| compound | space group | case | theory | remark | result |
|---|---|---|---|---|---|
| C | Fd-3m | Ge on C's site next to Mg on C's site, net spin 1 μB at charge -1 and 0 μB at charge -2 | HISS | it has rearranged away from the named sites; the pair isn't bound at some charges; such values missed their lab check | reorganization energy in charge state -1, from the optimized geometry of charge state -2 0.42 eV; Huang–Rhys factor in charge state -1, starting from the geometry of charge state -2 6.7; effective vibrational energy ħΩ of the charge -1 state along the -1/-2 configuration coordinate 62 meV; reorganization energy in charge state -2, from the optimized geometry of charge state -1 0.50 eV; Huang–Rhys factor in charge state -2, starting from the geometry of charge state -1 7.5; effective vibrational energy ħΩ of the charge -2 state along the -1/-2 configuration coordinate 67 meV |
| BAs (F-43m) with 6.25% of the As atoms replaced by C (2.3×10²¹ cm⁻³) | - | periodic neutral impurities, r2SCAN lattice of the undoped host, spin-orbit coupling neglected | r²SCAN | not checked against measurements | band velocity renormalization v/v_undoped at the Fermi surface (corrected for Brillouin-zone folding) 0.98; unfolded spectral weight at the Fermi level 95 %; carbon admixture in the band at the Fermi energy 2.9 %; projected weight of the undoped band on the atom to be replaced, at the Fermi surface 3.5 % |
| fluorinated bixbyite Y2O3(111), with 9.3 F per nm² | - | recoil ejection of O from the surface, 1.94 nm² slab at 0 K, O launched at 10.97 eV along the outward normal from 0.35 Å below the top atom, 3 bonds to substrate Y, single run | r2SCAN molecular dynamics | - | increase in potential energy at t = 4.75 fs 1.08 eV; increase in potential energy at t = 9.96 fs 3.50 eV; increase in potential energy at t = 15.02 fs 5.57 eV; increase in potential energy at t = 22.42 fs 7.22 eV; increase in potential energy at t = 31.33 fs 8.09 eV; increase in potential energy at t = 39.61 fs 8.54 eV |
| C dangling bond (backed by three Si, a C adatom over a second-layer C) with added F near the interface of nitrided SiO2 on the polar faces of 4H-SiC | - | interface 1, 4H-SiC(0001) (Si face) against nitrided a-SiO2, site 0.4 Å into the SiO2 | r²SCAN | one site in one model; shallow levels aren't counted; a lower structure may be missing | thermodynamically stable charge state over the entire 4H-SiC band gap 0.00 e |
| NH2/H-terminated AlN(10-10) (one NH2 on each surface Al, one H on each surface N) | - | band of the rock of NH2 bonded to Hf (2 modes per cell) at the reacting site after the step N-H* + N-Hf(NH2)3* → (N)2Hf(NH2)2* + NH3 (earlier: HfCl4 binds at N-H and loses Cl as HCl, then NH3 replaces the grafted group's Cl with NH2, releasing HCl (three times)), in-plane cell area of 0.9 nm² | r2SCAN+rVV10 | the product may have lower forms; less sure, as it couples to atoms that were held | intensity-weighted harmonic frequency ΣI_iω_i/ΣI_i 548 1/cm |
| monoclinic ZrO2 | - | point defect Sc_Zr, total magnetic moment 1 μB for q = 0 and 0 μB for q = -1 | r²SCAN | the same atoms are lower as another defect; depends on the cell's size; the host also self-traps holes; such energies were too low in their lab check | vertical excitation energy from the VBM to the defect level, initial charge state 0 0.41 eV |
| Mo monomer at a close-packed step on Al(100) | - | - | r2SCAN+rVV10 | a lower site may have been missed; the adatom is metastable, as it's lower once it enters or rearranges the surface; functionals disagree on its spin | nearest-neighbor Al distance at the step foot 2.53 Å; absolute Hirshfeld spin moment at the foot of the step 1.77 μB |
| isolated Co atom on Cu(111) precovered with 1/4 monolayer of I | - | - | transition-state theory on PBEsol with r2SCAN+rVV10's prefactor | not checked against measurements; the added element's arrangement is assumed | site-to-site jump frequency per path along the easiest direction at 25 °C 5.8e+07 s⁻¹; site-to-site jump frequency per path along the easiest direction at 100 °C 5.1e+08 s⁻¹; site-to-site jump frequency per path along the easiest direction at 250 °C 6.1e+09 s⁻¹; site-to-site jump frequency per path along the easiest direction at 400 °C 2.4e+10 s⁻¹ |
| Ru(EtCp)2 adsorbed on bare Mo(110) | - | coverage 0.89 per nm², intact | r2SCAN+rVV10 | partly dissociated, with a bond stretched by over 18% | sum of the net atomic Bader charges over the adsorbate -1.52 e |
| P_Si–H complex near the Si(001)/Si3N4 interface | - | Si side of interface 1, d = 1.2 Å | r²SCAN | one site in one model; this method missed its lab check | Si-H bond length, charge state 0 1.485 Å; ωe of the Si-H stretch, charge state 0 2212 1/cm; anharmonic Si-H stretch wavenumber, charge state 0 2149 1/cm; harmonic Si–²H stretching frequency, charge state 0 1592 1/cm; anharmonic stretch wavenumber of the Si-D bond, charge 0 1559 1/cm |
| elementary step *Ir(CH2CHCH2)(CO)3 + *H → *Ir(CO)3 + *CH3CHCH2 on the Si-terminated (011) surface of IrSi (b < a < c setting) | - | - | RPBE//rev-vdW-DF2 | a lower path, on which other bonds change too, may exist; a much lower path may exist | ΔE‡ from the separately adsorbed reactants 0.95 eV |
| diamond-cubic Ge | - | point defect Ag_Ge, at the measured lattice, charge -2, spin 1/2, about Cs symmetry, nucleus: Ge with 4 Ge at 2.45 to 2.46 Å, 6.09 Å from the atom with the most spin, mean of 2 alike | DD-PBE0 on HSE06 geometries | probably depends on the cell's size; sensitive to the k-mesh | integrated spin magnetization in the atom's Voronoi volume 0.033 electrons |
| Pt | Fm-3m, #225 | point defect Ar_i, lowest-energy site, kick-out configuration with Ar on the Pt site, Ar coordinated by 13 Pt, host Pt displaced from lattice sites | r²SCAN | run without spin, though r2SCAN would give the crystal moments | lowest of the three local vibrational mode energies of Ar (host atoms fixed) 28 meV; Ar LVM energy (middle of 3 modes, fixed host) 28 meV; highest of the three localised-mode energies of argon (frozen host) 30 meV |
| amorphous indium zinc oxide with an atomic In:Zn ratio of 5:1 | - | In atom (bonded to 5 O at 2.06 to 2.18 Å), quenched structure 6, no defects | r²SCAN | such values missed their lab check, which had only other elements; a learned potential made the glass | ¹¹⁵In NMR quadrupolar coupling parameter C_Q 119 MHz; asymmetry ηQ of the quadrupole coupling tensor 0.58 |
| Se diffusion along the Σ5 (210)[001] symmetric tilt grain boundary in fcc Ag | - | - | RPBE | the same calculation in r2SCAN missed its lab check; may depend on the cell's width | migration activation energy Em of interstitial(cy) Se parallel to [001] 0.58 eV |
| F-covered W(100) at a coverage of 1.3 F atoms/nm², starting from the clean surface | - | surface area of 0.80 nm² per cell | r2SCAN+rVV10 | r2SCAN+rVV10's magnetism here may be an artefact; this method missed its lab check on level shifts | Φ 4.60 eV; ΔΦ relative to the unmodified surface 0.17 eV |
| extra Ag atom in hydrogenated amorphous silicon carbide (SiC:H) with 42% H | - | electron chemical potential at midgap | PBEsol on r2SCAN geometries | not checked against measurements; the glass is a bond-switching model; no lower charge was tried | thermodynamically stable charge state -1 e |
| bare rutile TiO2(110) | - | surface O atom (bonded to Mo of the adsorbate; 2.1 Å above the adsorbate-free surface's top heavy atom) beside reacted MoF6 (split into F4MoO (with O from the slab, on O and Ti) and 2 × F (on Ti)), coverage 0.87 per nm² | r2SCAN+rVV10 | other products may be lower | O(surface)-Mo(adsorbate) bond distance 1.67 Å |
| m-HfO2 | - | Lu_Hf-Cu_i complex, charge 0, atom: O with 1 Cu at 1.89 Å, 2 Hf at 2.06 to 2.16 Å and 1 Lu at 2.22 Å, 1.9 Å from the defect | HSE06 ΔSCF on r2SCAN geometries | such values missed their lab check | oxygen 1s core-electron binding energy minus its value at the same site in the defect-free lattice 0.40 eV; O 1s XPS chemical shift vs. the mean of all oxygen sites in the defect-free crystal 0.14 eV |
| bare InAs(110) | - | Cl atom (bonded to In of the surface) of the adsorbed product of the step TiCl4 → TiCl3* + Cl*, coverage 0.64 per nm² | HSE06 ΔSCF on r2SCAN+rVV10 geometries | its lab check passed, but had no case like this; the product may have lower forms | binding energy Eb of the chlorine 2p3/2 level with respect to the vacuum level of the surface without adsorbates (calibrated to one measured line) 202.32 eV |
| Ti-O bond-breaking step in wet etching of TiO2 (modeled by the Ti(OH)F2-OTi(OH)3 cluster) by liquid water | - | pure-water hydrolysis, 3 explicit water molecules added | ωB97M-V/SMD//B3LYP-D4 | this method missed its lab check; includes the metal's uptake of water; the metal may hold too few waters; forms with a further bridge, which can be much lower, were left out | E_elec(RC) rel. to isolated reactants -92.4 kJ/mol; ΔE_elec(TS, Ti–O cleavage) vs. separated reactants -53.2 kJ/mol; electronic energy of the product complex relative to the isolated reactants -65.0 kJ/mol |
| cubic BAs | F-43m | C on As's site next to interstitial H, charge 0, C3v symmetry | RPBE at r2SCAN's lattice | - | H-C bond distance at the defect in the 64-site cell with one k-point 1.239 Å |
| oxygen vacancy near the interface between Al2O3 and In-terminated InP(001) | - | 0.1 Å into the amorphous Al2O3 from interface 1, the upper cation-terminated (001) face of InP against Al2O3 | HSE | one site in one model; one charge is only metastable; includes a wider rearrangement of the stack; this method missed its lab check | (0/-1) charge transition level above the VBM of InP 1.80 eV; (-1/-2) charge transition level above the VBM of InP 2.15 eV |
| the aqueous cleavage of the Si-N bond of SiH(OH)2-NHSiH3 (a cluster model of silicon nitride) by HF2⁻ with NH4⁺ | - | 3 further explicit waters, etchant at 1 mol/L, its parts already together, associative path | ωB97M-V/SMD//B3LYP-D4 | this method missed its lab check; the change with temperature is unreliable; ωB97M-V's Si-N barriers are far below those from measured etch rates | Gibbs free energy barrier at 80 °C (largest rise from the reactants or any preceding minimum) 60.5 kJ/mol; common logarithm of the transition-state theory (TST) rate per bond per second with 1 molar pre-associated etchant at 80 °C 3.9 |
| Zn2SnO4 (P4122) with Hf on 12.5% of the Sn sites (1.5×10²¹ cm⁻³) | - | periodic array of neutral dopants, at the undoped r2SCAN lattice, no spin-orbit coupling | HSE06 on r2SCAN geometries | not checked against measurements | CB velocity ratio (doped/undoped, corrected for zone folding, at the EF expected for 1 e⁻ per dopant) 0.99; spectral weight of the unfolded conduction band at the level corresponding to one electron per dopant 96 %; Hf character of the conduction band at the Fermi level corresponding to one electron per dopant 0.7 %; contribution of the replaced host atom to the conduction band before doping, at the Fermi level for one electron per dopant 3.0 % |
| amorphous indium gallium zinc oxide with an atomic ratio of In:Ga:Zn = 1:4:1 | - | Ga atom (bonded to 4 O; 2.78 Å from the defect) at interstitial H (charge -1; as H on metal; nearest metals In at 1.7 Å, Ga at 2.6 Å, In at 2.7 Å, Ga at 2.8 Å and Zn at 2.8 Å) | r²SCAN | not checked against measurements; a learned potential made the glass; usually not the lowest form at this charge; without the cell's charged background, about 0.2 eV higher per unit of positive charge; with the core hole its sign may differ | initial-state Ga 1s core-level binding energy shift relative to the Ga average in the defect-free film 0.04 eV; initial-state contribution to the Ga 1s binding energy shift, referenced to the same atom with no defect present -0.41 eV |
| Ta2C | P-3m1 | dissolved Zr, rich limits set by the pure elements or spontaneous vacancies, ignoring other compounds | RPBE on r2SCAN geometries | the same calculation in r2SCAN missed its lab check | equilibrium activation energy for diffusion by the Ta vacancy mechanism, relative to its most stable site (Ta-rich limit) 8.27 eV; C-rich equilibrium activation enthalpy of diffusion via V_Ta, with its most stable site as the zero of energy 7.28 eV |
| amorphous indium gallium oxide with an atomic In:Ga ratio of 1:5 | - | Ga atom (bonded to 5 O; 3.79 Å from the defect) at interstitial H (charge -1; as a hydroxyl; nearest metals Ga at 2.6 Å, Ga at 2.6 Å, Ga at 2.8 Å, Ga at 2.8 Å and In at 3.0 Å) | LAK on r2SCAN geometries | such values missed their lab check; a learned potential made the glass; the structure isn't a minimum in HSE06; metals trap two of the electrons, and in HSE06 such forms are almost never as stable as charge +1; includes a lasting rearrangement of the glass | C_Q (e²qQ/h) of ⁷¹Ga 27.0 MHz |
| the aqueous cleavage of the Si-N bond of Si(OH)2F-NHSiH3 (a cluster model of silicon nitride) by water (helped by NH3) | - | 3 further explicit waters, etchant at 1 mol/L, associative path | PBE0-D3(BJ)/SMD//B3LYP-D4 | this method missed its lab check | relative Gibbs energy of the pre-reactive complex (25 °C, separated reactants as zero) 0.0 kJ/mol; G(TS1) − G(separated reactants) for Si–O bond formation with H transfer at 25 °C 39.6 kJ/mol; ΔG(INT1, adduct) at 25 °C relative to separated reactants 13.3 kJ/mol; Gibbs free energy of the second transition state (H transfer) relative to the separated reactants at 25 °C 21.8 kJ/mol; Gibbs energy ΔG of the 2nd intermediate (addition complex) relative to the infinitely separated reactants at 25 °C 8.7 kJ/mol; free energy of the third transition state (Si-N bond breaking) with respect to the isolated reactants at 25 °C 15.3 kJ/mol |
| hexagonal La2O3 | - | Zr_La-O_i complex, charge 0, spin 1/2, about Cs symmetry, nucleus: La with 7 O at 2.37 to 2.72 Å, 2.42 Å from the atom with the most spin | r2SCAN on HSE06 geometries | this charge is never the stable one | integrated spin magnetization in the atom's Voronoi volume 0.016 electrons |
| amorphous Al2O3 surface at a coverage of 7.2 OH per nm² | - | C atom (bonded to H, O and 2 C; one of 4 alike) of intact adsorbed Hf(OiPr)4, surface coverage 0.45 nm⁻² | HSE06 ΔSCF on r2SCAN+rVV10 geometries | its lab check passed, but had no case like this; one small patch, and a learned potential made the glass; the surface is metastable, as it has a lower form | binding energy Eb of the carbon 1s level with respect to the vacuum level of the surface without adsorbates (calibrated to one measured line) 291.03 eV |
| protolytic elimination of HF from WOFI3 + HI to form WOI4 in the gas phase | - | - | transition-state theory with Eckart tunneling on ωB97M-V//ωB97X-D3(BJ) | this method missed its lab check on rates | log10(k∞/cm³ molecule⁻¹ s⁻¹) at 100 °C -22.6; log10(k∞/cm³ molecule⁻¹ s⁻¹) at 200 °C -20.9; log10(k∞/cm³ molecule⁻¹ s⁻¹) at 300 °C -19.7; log10(k∞/cm³ molecule⁻¹ s⁻¹) at 400 °C -18.9 |